Calculated properties

| Formula | Symmetry | System | Functional | Remark | Result |
|---|---|---|---|---|---|
| amorphous multicomponent oxide with In, Ga and Zn cations in a mole ratio of 1:4:1 | - | O atom (bonded to 2 In, 1 Ga and 1 Zn; 2.83 Å from the defect) at interstitial H (charge +1; as a hydroxyl; nearest metals Zn at 2.5 Å, Ga at 2.6 Å, In at 2.6 Å, Ga at 2.8 Å and Ga at 2.8 Å) | LAK on r2SCAN geometries | such values missed their lab check; a learned potential made the glass; includes a lasting rearrangement of the glass | ¹⁷O quadrupole coupling constant (C_Q) -2.94 MHz |
| ScAl intermetallic | Pm$\bar{3}$m | Ta diffusion by exchange with a vacancy, Al sublattice, paired with V_Al, rich limits at the elemental references or the onset of spontaneous vacancy formation, other compounds not considered | optB86b-vdW on r2SCAN geometries | the same calculation in r2SCAN missed its lab check; the whole cell distorts, so it may depend on the cell's size; an upper bound; diffusion in real samples may be far faster | Q with thermal equilibrium vacancies (Sc-rich limit) 3.31 eV; Q with thermal equilibrium vacancies (Al-rich limit) 4.26 eV |
| zinc-blende InP | - | As$_\text{In}$, charge state +1, 1 unpaired electron | DFT-PBEsol | from a small supercell, whose images affect the defect strongly | on-site spring constant k$_{min}$ of arsenic in the most compliant direction 8.3 eV/Å²; middle eigenvalue of the on-site force-constant matrix of As 8.3 eV/Å²; largest eigenvalue of the on-site force-constant matrix of As 8.8 eV/Å² |
| wurtzite ZnO | - | Li$_\text{Zn}$–Cu$_\text{Zn}$, charge -1, spin 1/2, about Cs symmetry, nucleus: Cu with 4 O at 1.86 to 2.02 Å, part of the defect and with the most spin | r2SCAN on HSE06 geometries | not checked against measurements | ⁶³Cu quadrupole coupling constant C$_{Q}$ -122 MHz |
| amorphous multicomponent oxide with In, Ga and Zn cations in a mole ratio of 1:2:1 | - | O atom (bonded to 1 In, 1 Ga and 1 Zn; to 2 In and 1 Ga without the defect; 2.75 Å from the defect) at an O vacancy with two H 2.2 and 4.7 Å away (charge +2; as one H on metal and a hydroxyl; the missing O was bonded to 2 In, 1 Ga and 1 Zn; the metals nearest to the vacant site are Zn at 2.0 Å, Ga at 2.1 Å, In at 2.5 Å, In at 2.9 Å and Ga at 3.2 Å) | DFT-r2SCAN | such values missed their lab check; a learned potential made the glass | ¹⁷O quadrupole coupling constant (C_Q) 3.55 MHz; η$_{Q}$ 0.38 |
| N-on-O substitutional defect near the amorphous SiO$_{2}$/amorphous InGaZnO$_{4}$ heterointerface | - | 1.3 Å into the a-SiO$_{2}$ from interface 1 | DFT-r2SCAN | one site in one model; the same calculation in HSE06 missed its lab check | (0/-1) charge transition level above the VBM of amorphous InGaZnO$_{4}$ 1.09 eV |
| wurtzite BeO | P6$_{3}$mc | F$_\text{O}$–F$_\text{O}$, charge -2, atom: Be with 2 O at 1.74 to 1.83 Å, 2 Be at 2.05 to 2.20 Å and 1 F at 2.12 Å, 1.2 Å from the defect | HSE06 ΔSCF on r2SCAN geometries | such values missed their lab check, which had only other elements | Be 1s BE shift vs. pristine crystal -2.73 eV |
| monoclinic Ga$_{2}$O$_{3}$ | - | Mo$_\text{Ga}$, charge 0, spin 3/2, on the Ga site with 6 O at a mean 2.00 Å, about Cs symmetry, nucleus: Mo with 6 O at 2.06 to 2.13 Å, part of the defect and with the most spin | DD-PBE0 on HSE06 geometries | not checked against measurements | quadrupole coupling constant e²qQ/h of ⁹⁵Mo -2.55 MHz |
| gaseous Y(vinyl)3 | - | name: trivinylyttrium | binary-encounter-Bethe (BEB) theory on Hartree-Fock orbitals with an ωB97M-V threshold | not checked against measurements | Maxwellian-averaged ionization rate coefficient at an electron temperature of 2 eV 8e-16 m³/s; Maxwellian-averaged ionization rate coefficient at an electron temperature of 3 eV 5.6e-15 m³/s; Maxwellian-averaged ionization rate coefficient at an electron temperature of 5 eV 3.2e-14 m³/s; Maxwellian-averaged ionization rate coefficient at an electron temperature of 10 eV 1.5e-13 m³/s |
| Cl loss from NbCl$_{5}$* to give NbCl$_{4}$* and Cl* on the Si-terminated (10$\bar{1}$2) facet of NbSi$_{2}$ already carrying 9.8 H adatoms per nm² | - | cell cross-section 1.53 nm^2 | RPBE//rev-vdW-DF2 | the surface itself rearranges; the layer rearranges into a higher form than its reference, and a lower one may exist | transition-state energy relative to the gas-phase reactant 0.78 eV; transition-state energy relative to that on the clean surface, both referenced to the gas phase 1.31 eV |
| clean (110) surface of tantalum | - | Cl atom (in Cl3Hf; bonded to Hf, and to 3 Ta of the surface; one of 2 alike) of the adsorbed product of the step HfCl4 → HfCl3* + Cl*, θ = 0.81 nm⁻² | r2SCAN+rVV10 | the product may have lower forms | Cl–Hf bond length 2.58 Å; distance from Cl to the nearest surface Ta atom 2.65 Å; longest Cl–Ta bond length to the surface 2.69 Å; vertical offset Δz from the highest non-H atom of the pre-adsorption surface 2.0 Å |
| WC | P-6m2 | free-standing 1.28 nm thick (0001) film, 9 atomic layers, both faces W-terminated, with 6.8 N atoms/nm² adsorbed in an ordered layer on the top face, 300 K, current along [11-20] | RPBE on rescaled r2SCAN geometries | not checked against measurements | ballistic-limit G/W (chemical potential shift Δμ = -0.2 eV) 8.02 G₀/nm; ballistic-limit G/W (chemical potential shift Δμ = -0.1 eV) 7.60 G₀/nm; ballistic-limit G/W (chemical potential shift Δμ = +0.1 eV) 6.65 G₀/nm; ballistic-limit G/W (chemical potential shift Δμ = +0.2 eV) 5.87 G₀/nm |